[r2SCAN meta-GGA] CaPd2Cu3 (P6/mmm): real part of the dielectric function at 633 nm = -6.6, absorptive part ε_2 of the complex permittivity for 633 nm light = 13